When TiRuCl6 in Fdd2 is calculated with r2SCAN+U, the rigidity modulus is 18 GPa and the Young's modulus is 44 GPa.